Relaxed structures from a DFT study of a Ga vacancy near the interface of SiO2 on the polar faces of Al0.25Ga0.75N

They can include metastable forms and reference structures, such as a clean host or a free molecule. Learned potentials proposed many of the starting structures, and made any amorphous part.

A periodic cell (Al40Ga117H12N150O146Si66, charge -1), relaxed in HSE06:
531
Lattice="11.0371 11.4701 0 -11.9201 11.4701 0 0.8757 -0.6175 24.9292" pbc="T T T"
N -9.138 8.842 0.441
N -2.958 7.182 0.502
N 2.323 8.84 0.457
N -3.401 18.65 0.49
N -6.826 11.068 0.605
N 4.648 11.064 0.602
N -2.051 4.16 0.697
N 3.318 5.716 0.728
N 0.184 6.448 0.725
N -6.028 7.933 0.707
N 5.446 7.932 0.695
N -2.49 15.627 0.692
N -5.656 16.36 0.743
N 2.883 17.186 0.73
N -0.25 17.92 0.711
N -10.001 11.889 0.849
N 5.825 16.364 0.759
N -1.13 21.038 0.839
N -1.08 1.134 0.934
N 1.06 3.394 0.853
N -0.699 9.566 0.865
N -3.669 10.325 0.864
N 7.811 10.322 0.855
N 1.465 11.883 0.885
N -1.525 12.604 0.946
N -4.667 13.374 0.879
N 6.809 13.375 0.88
N -7.758 14.16 0.947
N 0.619 14.862 0.864
N 3.72 14.163 0.966
Ga -7.356 9.302 1.234
Ga 4.118 9.299 1.227
Ga -1.597 19.186 1.237
Ga -3.423 5.412 1.267
Ga 1.947 7.032 1.281
Ga -1.16 7.716 1.258
Ga -4.232 8.516 1.329
Ga 7.245 8.51 1.314
Al -10.388 10.066 1.272
Al 1.076 10.064 1.302
Ga -8.146 12.318 1.332
Ga 3.329 12.318 1.33
Ga -0.738 16.172 1.347
Ga -3.867 16.877 1.254
Ga 1.51 18.511 1.272
Ga -2.438 2.393 1.417
Ga 2.816 3.969 1.431
Ga -0.297 4.698 1.353
Al 5.045 6.169 1.381
Al 9.518 10.854 1.44
Ga -5.099 11.558 1.377
Ga 6.378 11.554 1.363
Ga -2.882 13.866 1.426
Ga 2.373 15.443 1.438
Al 4.605 17.645 1.393
Al 0.624 1.652 1.456
Al -1.968 10.857 1.461
Al 0.173 13.125 1.477
Ga -5.986 14.64 1.504
Ga 5.494 14.641 1.514
N -1.181 7.725 3.235
N -7.34 9.23 3.231
N 4.131 9.227 3.225
N -10.345 9.985 3.191
N 1.124 9.983 3.217
N -3.859 16.92 3.238
N -1.619 19.193 3.211
N 0.657 1.643 3.317
N -0.282 4.692 3.293
N -3.416 5.457 3.254
N 5.033 6.218 3.278
N 1.998 7.014 3.263
N -4.291 8.491 3.274
N 7.186 8.484 3.258
N -2.013 10.795 3.329
N 9.474 10.794 3.309
N -5.118 11.56 3.317
N 6.36 11.559 3.308
N -8.165 12.325 3.29
N 3.311 12.325 3.297
N 0.207 13.113 3.337
N -0.724 16.163 3.287
N 4.594 17.693 3.29
N 1.559 18.487 3.255
N 2.834 3.998 3.359
N -2.919 13.874 3.364
N 8.561 13.878 3.355
N -5.984 14.676 3.411
N 5.496 14.678 3.422
N 2.393 15.47 3.368
Ga -1.123 1.123 3.93
Ga 1.06 3.435 3.95
Ga -2.06 4.213 3.933
Al -5.131 4.979 3.931
Al 3.29 5.748 3.914
Ga 0.19 6.483 3.887
Ga -2.944 7.23 3.922
Al -6.024 7.994 3.887
Al 5.451 7.986 3.869
Al -9.065 8.763 3.887
Al 2.41 8.759 3.892
Ga -0.678 9.507 3.891
Ga -3.795 10.28 3.948
Ga 7.691 10.272 3.918
Ga -6.876 11.024 3.94
Ga 4.601 11.02 3.925
Ga -9.941 11.797 3.882
Ga 1.534 11.8 3.888
Ga -2.503 15.682 3.932
Al -5.572 16.445 3.925
Al 2.847 17.223 3.915
Ga -0.249 17.954 3.878
Ga -3.379 18.69 3.898
Ga -1.105 20.972 3.862
Ga -1.574 12.59 3.955
Ga -4.686 13.345 3.987
Ga 6.798 13.344 3.974
Ga -7.771 14.126 3.953
Ga 3.707 14.128 3.954
Ga 0.613 14.909 3.953
N 3.26 5.755 5.813
N -6.023 8.031 5.797
N 5.443 8.025 5.775
N 2.43 8.739 5.814
N -0.69 9.522 5.841
N -9.955 11.808 5.818
N 1.524 11.811 5.829
N -5.565 16.444 5.812
N 5.912 16.444 5.822
N 2.822 17.227 5.812
N -0.227 17.921 5.845
N -3.369 18.712 5.846
N 1.993 20.209 5.806
N -1.114 20.981 5.806
N 1.021 3.443 5.876
N -2.011 4.218 5.876
N 0.212 6.454 5.856
N -2.937 7.259 5.877
N -3.835 10.317 5.902
N 7.654 10.307 5.871
N -6.852 11.011 5.894
N 4.627 11.007 5.885
N -1.578 12.569 5.887
N 9.906 12.582 5.86
N -4.706 13.309 5.913
N 6.779 13.308 5.905
N -7.783 14.119 5.878
N 3.701 14.119 5.888
N 0.58 14.913 5.879
N -2.452 15.685 5.87
Al 1.957 6.979 6.426
Al 4.173 9.251 6.448
Ga 9.464 10.778 6.447
Al 1.514 18.454 6.422
Ga 0.648 1.619 6.474
Ga 2.81 3.953 6.462
Al -0.266 4.695 6.457
Ga -3.374 5.467 6.524
Ga 5.044 6.242 6.505
Ga -6.439 6.253 6.507
Ga -1.148 7.744 6.473
Ga 7.205 8.502 6.496
Al -7.307 9.258 6.467
Ga 1.081 10.033 6.459
Ga -2.045 10.78 6.514
Al -5.135 11.565 6.529
Al 6.355 11.554 6.482
Ga -8.195 12.312 6.496
Ga 3.285 12.31 6.479
Ga 0.197 13.092 6.48
Ga -2.916 13.868 6.472
Ga 8.571 13.866 6.457
Ga -6.003 14.658 6.502
Ga 5.484 14.657 6.489
Ga 2.365 15.431 6.456
Al -0.713 16.165 6.457
Ga -3.815 16.927 6.528
Ga -1.588 19.212 6.459
Ga 0.647 21.502 6.46
Ga -4.278 8.532 6.554
N -0.27 4.665 8.338
N 1.959 6.959 8.326
N -0.709 16.132 8.333
N 1.515 18.423 8.316
N 0.672 1.574 8.409
N 2.831 3.918 8.392
N -1.169 7.767 8.416
N -7.268 9.215 8.36
N 4.211 9.229 8.358
N -10.382 10.087 8.415
N 1.094 10.092 8.418
N 9.469 10.763 8.381
N -5.15 11.592 8.416
N 6.351 11.573 8.375
N -8.232 12.363 8.426
N 3.261 12.351 8.431
N 0.238 13.045 8.418
N -2.906 13.852 8.369
N 8.564 13.853 8.372
N -6.052 14.709 8.428
N 5.454 14.694 8.439
N 2.401 15.386 8.386
N -1.616 19.236 8.4
N -3.417 5.445 8.473
N -6.385 6.241 8.495
N 5.093 6.247 8.489
N -4.309 8.523 8.54
N 7.165 8.478 8.456
N -2.057 10.757 8.472
N -3.856 16.905 8.474
Ga 0.15 6.455 8.94
Ga 2.415 8.758 8.907
Al 3.705 14.144 8.934
Ga -0.297 17.926 8.933
Ga 1.977 20.227 8.921
Ga 1.061 3.381 9.038
Ga -2.034 4.161 9.016
Ga 3.316 5.675 9.026
Ga 7.691 10.274 8.996
Ga 4.594 11.036 9.013
Al 1.541 11.837 9.04
Ga -1.59 12.585 8.987
Ga 9.9 12.568 8.969
Ga 6.796 13.374 9.015
Al -7.777 14.139 8.951
Ga 0.618 14.864 9.031
Ga -2.479 15.619 9.042
Ga 2.861 17.155 9.022
Ga -2.933 7.242 9.107
Al 5.456 8 9.147
Ga -0.669 9.533 9.082
Ga -6.9 11.041 9.107
Al -9.934 11.835 9.061
Ga -4.693 13.399 9.096
Al 5.904 16.418 9.135
Ga -3.377 18.698 9.106
Ga -1.106 21 9.073
Al -6.035 8.007 9.161
Ga -3.875 10.361 9.156
Al -5.573 16.405 9.159
N 2.414 8.678 10.84
N -7.811 14.178 10.79
N 3.681 14.185 10.77
N 1.913 20.103 10.841
N -2.013 4.087 10.927
N 0.197 6.476 10.864
N 7.723 10.286 10.915
N -1.56 12.602 10.885
N 9.87 12.582 10.872
N -4.562 13.61 10.918
N -2.406 15.598 10.945
N -0.266 17.949 10.853
N 1.013 3.305 10.98
N 3.24 5.716 11
N -2.883 7.193 11.04
N -7.14 10.918 10.962
N 4.563 11.02 11.003
N -9.96 11.865 10.99
N 1.584 11.853 10.986
N 6.837 13.375 10.961
N 0.599 14.788 10.976
N 2.786 17.173 11.007
N -3.356 18.709 11.041
Al 1.921 6.944 11.149
N -6.108 8.029 11.148
N 5.378 8.087 11.135
N -0.563 9.551 11.072
N -5.596 16.438 11.107
N 5.897 16.385 11.096
N -1.065 21.038 11.066
N -3.67 10.212 11.165
Al 1.447 18.393 11.171
Ga -0.246 4.662 11.522
Ga 9.469 10.82 11.512
Ga -1.878 10.851 11.549
Ga 6.385 11.574 11.509
Ga -8.067 12.418 11.455
Ga 3.385 12.458 11.463
Al 0.159 13.031 11.542
Al 8.601 13.825 11.543
Ga -0.679 16.152 11.53
Al 0.563 1.533 11.555
Ga 2.791 3.872 11.636
Ga -3.288 5.369 11.65
Al -7.54 9.304 11.608
Al 3.991 9.327 11.63
Ga -10.259 10.046 11.559
Ga 1.248 10.04 11.57
Al -2.896 13.848 11.551
Ga -6.034 14.494 11.565
Ga 5.41 14.539 11.572
Ga 2.345 15.352 11.642
Ga -1.095 7.72 11.738
Ga -4.242 8.392 11.713
Ga 7.253 8.531 11.678
Ga -3.738 16.853 11.65
Ga -1.562 19.203 11.724
Ga 5.003 6.216 11.796
Ga 4.541 17.66 11.796
O -4.43 10.963 12.19
O 4.672 13.483 13.042
O -8.897 9.669 13.102
O 2.677 9.752 13.093
O -6.785 13.472 13.056
O 0.226 0.968 13.178
H 2.783 3.849 13.163
O -0.134 12.454 13.169
O 8.861 13.605 13.241
H 2.407 15.248 13.166
H -1.353 19.316 13.244
O -0.119 5.145 13.26
H -0.912 7.853 13.258
O 6.497 11.394 13.281
O -2.572 13.598 13.25
O -0.486 16.638 13.269
O -2.807 5.259 13.383
O 7.538 8.921 13.449
O -3.184 16.758 13.374
O -3.888 8.793 13.484
O 4.95 6.104 13.635
O -2.285 11.025 13.633
O 4.538 17.533 13.632
Si -3.865 10.377 13.669
O 9.082 11.048 13.753
Si -1.559 12.572 13.926
Si 7.505 10.412 14.032
Si 9.85 12.559 13.951
Si -1.418 5.246 14.185
Si -1.8 16.731 14.181
Si 4.789 13.774 14.645
Si -6.748 13.864 14.619
O 3.298 7.777 14.688
Si -8.513 9.305 14.665
Si 2.984 9.342 14.685
O 2.903 19.22 14.707
O -7.179 10.194 14.838
O 5.947 14.926 14.79
O -5.559 14.982 14.778
O 4.335 10.161 14.927
Si 4.129 6.413 14.977
O -4.665 10.856 14.975
Si 3.721 17.846 14.98
O 3.313 14.207 15.149
O -8.225 14.311 15.09
O -1.35 4.021 15.233
O 2.942 5.328 15.249
O -1.403 6.563 15.169
O -1.726 15.484 15.206
O -1.8 18.031 15.189
O 2.568 16.724 15.25
O -0.852 1.481 15.484
O 6.907 10.474 15.549
O -1.249 12.928 15.471
O 5.219 12.538 15.582
O -6.404 12.627 15.596
O 1.129 3.293 15.678
Si -6.127 11.058 15.692
O 0.74 14.714 15.686
Si 2.65 3.836 15.798
O -9.613 9.555 15.823
O 1.836 9.594 15.801
Si 2.268 15.238 15.819
O -3.732 5.596 15.916
Si 5.382 10.962 15.857
O -4.163 17.1 15.9
Si -0.426 2.974 16.002
Si -0.827 14.429 15.991
Si -4.795 15.592 16.07
Si 6.686 15.552 16.091
O 5.043 6.588 16.349
Si -2.544 6.679 16.285
Si -2.957 18.158 16.287
O -6.409 6.567 16.351
O -2.875 8.275 16.507
O 8.644 8.281 16.525
O -0.596 9.682 16.647
O -3.77 14.518 16.706
O -1.012 21.15 16.652
O 7.699 14.483 16.754
Si 0.937 9.419 17.153
O -6.341 10.591 17.223
O 5.504 15.736 17.188
O -5.967 15.763 17.18
Si 0.509 20.865 17.158
Si -2.05 9.408 17.332
O 2.962 3.845 17.362
Si 9.465 9.411 17.357
O 4.922 10.603 17.358
O 2.552 15.27 17.39
O -0.852 3.066 17.576
O -2.981 10.724 17.578
O 8.597 10.755 17.643
O -1.284 14.533 17.554
Si 5.592 5.786 17.68
O -2.019 6.211 17.745
Si 5.155 17.233 17.687
O -2.452 17.669 17.747
O 1.061 7.961 17.904
O 0.608 19.402 17.897
Si -2.842 14.455 18.04
Si -2.402 2.976 18.083
O -10.045 10.527 18.231
O 1.409 10.557 18.228
O -4.559 6.288 18.515
O 6.921 6.301 18.51
Si 3.129 4.629 18.737
O 4.387 5.655 18.739
O 3.948 17.11 18.745
O -1.635 8.949 18.831
Si -6.515 11.021 18.787
O -3.038 13.064 18.813
Si 2.691 16.085 18.752
Si -3.044 5.793 18.927
Si 4.946 11.031 18.913
Si -3.475 11.528 18.928
O -7.459 12.339 18.95
O 8.444 13.073 18.889
Si -3.488 17.259 18.921
O -2.041 20.404 18.852
O 1.824 5.558 18.983
Si 8.038 11.524 18.977
O -3.33 15.644 19.045
O 1.383 17.014 18.967
O -2.882 4.183 19.067
O 4.055 12.375 19.117
O 6.468 11.414 19.209
O -5.039 11.456 19.212
Si 1.379 7.088 19.264
Si 0.937 18.54 19.256
O -7.035 9.735 19.658
O 3.41 3.416 19.756
O 4.454 9.746 19.791
Si -10.211 11.093 19.752
Si 1.242 11.104 19.759
O 2.944 14.905 19.814
O 2.134 1.169 19.94
O 2.614 7.827 19.992
O 1.669 12.647 19.973
Si -8.294 13.303 19.983
O 2.175 19.294 19.962
Si 3.15 13.329 20.083
Si -1.537 9.865 20.17
Si 9.971 9.853 20.19
O -2.818 10.823 20.229
O -0.289 10.877 20.184
O 11.222 10.863 20.198
O -2.566 6.505 20.288
O 0.097 6.931 20.264
O 8.688 10.81 20.279
O -3.003 17.962 20.286
O -0.334 18.373 20.267
Si -8.173 9.11 20.655
Si 3.274 9.112 20.71
O -9.288 10.27 20.785
O 2.142 10.261 20.797
Si -1.293 7.148 21.055
Si -1.726 18.601 21.052
O -1.461 8.741 21.306
O -1.873 20.192 21.319
O -7.468 13.314 21.367
O 3.914 13.364 21.502
O -6.115 11.181 22.114
O 5.367 11.226 22.111
O -7.793 8.639 22.171
O 3.646 8.656 22.23
Si -6.633 12.626 22.547
O -1.367 6.485 22.561
Si 4.82 12.641 22.603
O -1.807 17.942 22.56
O 5.373 4.19 23.242
O -5.311 8.644 23.196
O 6.157 8.642 23.179
O 4.952 15.694 23.23
O 1.178 18.787 23.241
O 0.017 4.304 23.299
O 1.58 7.32 23.265
O -5.441 13.414 23.317
O -0.417 15.775 23.297
O -1.237 1.93 23.391
O -2.671 4.107 23.397
O 2.783 4.713 23.355
O -4.052 6.266 23.415
O -1.67 13.4 23.384
O 6.01 13.427 23.377
O -3.11 15.576 23.393
O 2.352 16.176 23.356
O -4.499 17.732 23.403
O 1.567 0.861 23.5
Ga 6.043 10.381 23.544
O 1.134 12.348 23.527
Si 2.334 19.849 23.518
O 4.705 6.612 23.552
O -2.723 8.339 23.589
O 8.746 8.334 23.579
Si 2.726 8.384 23.56
O -9.367 9.874 23.645
O 10.358 10.349 23.634
Ga -5.424 10.383 23.559
O -1.111 10.351 23.645
O -3.68 10.913 23.59
O 7.787 10.908 23.59
O 4.259 18.098 23.563
Ga 1.222 5.58 23.701
Si -2.498 6.756 23.693
O 2.048 9.872 23.684
O 3.707 12.14 23.748
O -7.784 12.2 23.684
Ga -4.875 15.181 23.72
Ga 6.605 15.197 23.739
Ga 0.793 17.052 23.689
Si -2.944 18.219 23.683
Si -1.242 3.471 23.811
Si -1.678 14.942 23.806
Ga -0.173 0.592 23.887
Si 4.233 5.08 23.86
Si -5.3 7.242 23.865
Si 6.175 7.24 23.851
Ga -0.612 12.066 23.899
Si 3.798 16.557 23.861
Si -2.582 9.862 24.028
Si 8.888 9.856 24.018
Si -9.154 11.43 24.019
Si 2.305 11.42 24.058
H -0.313 20.515 24.749
H 1.963 2.762 24.759
H 0.12 9.047 24.776
H -3.821 12.718 24.785
H 7.648 12.727 24.786
H 1.523 14.219 24.77
H -6.807 13.569 24.863
H 4.69 13.579 24.883
